{"formula": "(100)-oriented Co3O6Pd2Pt surface", "sg": "C2/m, #12", "case": "12.7 Å film", "xc": "LDA", "density of states within about 0.2 eV of the Fermi level [states/eV per atom]": 0.448}
{"formula": "(100)-oriented Mg2N4SiSn surface", "sg": "I-4, #82", "case": "11.8 Å film", "xc": "PBE+D3", "work function [eV]": 5.12}
{"formula": "AlBr4In", "sg": "P-1, #2", "xc": "rev-vdW-DF2", "lattice constant a [Å]": 3.781, "lattice constant b [Å]": 6.422, "lattice constant c [Å]": 8.195, "density [g/cm³]": 4.319, "mean distance to the nearest neighbour [Å]": 2.633, "mean distance from In to its 6 nearest neighbours [Å]": 3.320}
{"formula": "TiPtSi2", "case": "(010) film, about 9 Å thick (on the ordered crystal's own axes)", "xc": "PBEsol", "density of states within about 0.2 eV of the Fermi level [states/eV per atom]": 0.588}
{"formula": "(110)-oriented ZB gallium(III) arsenide surface", "case": "10.2 Å film", "expt.": "surface energy 0.86 J/m² (zinc-blende, (110) face)", "xc": "MACE-MPA-0+D3(BJ) (machine-learned potential)", "surface energy [J/m2]": 0.83}
{"formula": "Cd3Se4Zn", "sg": "I-42m, #121", "case": "2D form, 5 layers", "xc": "LDA", "electron affinity [eV]": 5.08}
{"formula": "matlockite (ClFPb)", "case": "neutral fluorine vacancy defect (Vac_F), 24-atom cell", "xc": "PBE", "net spin moment of the cell [μB]": 0.999, "largest spin moment on one atom [μB]": 0.105}
{"formula": "AlGa2N6Sc3", "sg": "Cm, #8", "case": "neutral gallium vacancy defect (Vac_Ga) (site 2 of 2), 36-atom cell, from the pure elements", "xc": "PBE", "remark": "doubtful", "formation energy [eV]": 6.49}
{"formula": "(100)-oriented Al2AsP surface", "sg": "P-4m2, #115", "case": "17.9 Å film", "xc": "PBE", "ionization potential [eV]": 5.44}
{"formula": "(11-20)-oriented BeCdSe3Zn surface", "sg": "P3m1, #156", "case": "7.9 Å film", "xc": "PET-OMAD-S+D3(BJ) (machine-learned potential)", "surface energy [J/m2]": 0.54}
{"formula": "hcp Ru", "sg": "P63/mmc", "xc": "LDA", "density of states within about 0.4 eV of the Fermi level [states/eV per atom]": 0.842}
{"formula": "(11-20)-oriented AlGaInSb3 surface", "sg": "P3m1, #156", "case": "9.0 Å film", "xc": "PBE", "ionization potential [eV]": 4.67}
{"formula": "ZnAl", "sg": "R-3m", "case": "(11-20) surface, 5.7 Å film", "xc": "SevenNet-l3i5 (machine-learned potential)", "surface energy [J/m2]": 0.75}
{"formula": "AlAsInSb", "sg": "R3m, #160", "case": "neutral indium on the antimony site (In_Sb), 28-atom cell", "xc": "PBE", "density of states within about 0.4 eV of the Fermi level [states/eV per atom]": 0.177}
{"formula": "Ge9Sn", "sg": "Cm, #8", "case": "silicon at the germanium position (Si_Ge) (site 8 of 9), 1 in 27", "xc": "r2SCAN", "remark": "doubtful: it includes the strain energy of another functional's geometry", "substitution energy [eV]": 0.09}
{"formula": "(11-20)-oriented AlAsGaN surface", "sg": "P3m1, #156", "case": "5.3 Å film", "xc": "PBEsol", "electron affinity [eV]": 4.21}
{"formula": "Ge2SiSn", "sg": "P3m1, #156", "case": "antimony at the tin position (Sb_Sn), 1 in 9", "xc": "SCAN", "density of states within about 0.4 eV of the Fermi level [states/eV per atom]": 0.119}
{"formula": "Ge3Ti2Zn3", "sg": "C2/m, #12", "xc": "PET-OMat-S (machine-learned potential)", "shear modulus (Hill average) [GPa]": 43.33, "Young's modulus (Hill average) [GPa]": 112.3, "Poisson's ratio (Hill average)": 0.296}
{"formula": "(10-10)-oriented AlInS3 surface", "sg": "P6_3/mmc, #194", "case": "10.2 Å film", "xc": "PBEsol", "remark": "doubtful: it includes the strain energy of another functional's geometry", "surface energy [J/m2]": 0.43}
{"formula": "NaAlSi", "sg": "P4/nmm", "case": "(100) surface, 16.4 Å film", "xc": "r2SCAN", "electron affinity [eV]": 3.39}
{"formula": "LaLuO3", "sg": "P21/m", "case": "(010) surface, 7.5 Å film", "xc": "HSE06@PBE", "remark": "doubtful: the cells may differ in a second way, such as a distortion that only some of them made, so their differences needn't come from the stated change", "electron affinity [eV]": 1.19}
{"formula": "BiInS3", "case": "germanium at the indium position (Ge_In) in a sheet, 1 in 7", "xc": "PBEsol", "net spin moment of the cell [μB]": 1, "largest spin moment on one atom [μB]": 0.171}
{"formula": "C2GeSn3", "sg": "I-4m2, #119", "case": "neutral carbon vacancy defect (Vac_C), 30-atom cell, from the pure elements", "xc": "LDA", "formation energy [eV]": -1.44}
{"formula": "MnO4V", "sg": "Cmmm, #65", "case": "neutral manganese on the vanadium site (Mn_V), 24-atom cell", "xc": "PBEsol", "mean outward shift of the defect site's first shell of neighbours [Å]": 0.001, "largest shift of a host atom [Å]": 0.028}
{"formula": "(11-20)-oriented NiSn2Zn surface", "sg": "P-3m1, #164", "case": "4.2 Å film", "xc": "PBEsol", "density of states within about 0.2 eV of the Fermi level [states/eV per atom]": 0.623}
{"formula": "SnPb2HgSeTe3", "sg": "Pm", "xc": "PBEsol", "formation energy [eV/atom]": -0.28}
{"formula": "Mg2SnGeN4", "sg": "Pc", "xc": "PET-OMat-S (machine-learned potential)", "volume [Å³/atom]": 13.2}
{"formula": "herzenbergite (tin(II) sulfide)", "case": "(110) face, 3.8 Å film", "expt.": "bulk SnS (orthorhombic, Pnma): smallest direct gap 1.3 eV (bulk)", "xc": "rev-vdW-DF2", "theoretical smallest direct gap [eV]": 1.120}
{"formula": "BST50", "sg": "R3m, #160", "xc": "rigid-ion Morse (force field)", "remark": "doubtful: the cell and its end members may not have kept one structure", "energy of mixing from BaTiO3 and SrTiO3 in the R3m structure [meV/atom]": 5.880}
{"formula": "Ti2Se3S", "case": "sheet", "xc": "PBE", "remark": "doubtful: the cell and its end members may not have kept one structure", "energy of mixing from TiS2 and TiSe2 as such sheets [meV/atom]": -3.905}
{"formula": "(100)-oriented GeSi3TiV surface", "sg": "C2, #5", "case": "8.3 Å film", "xc": "WC", "work function [eV]": 4.21}
{"formula": "Ge2SSe", "sg": "Pmc21", "xc": "rev-vdW-DF2", "formation energy [eV/atom]": -0.31}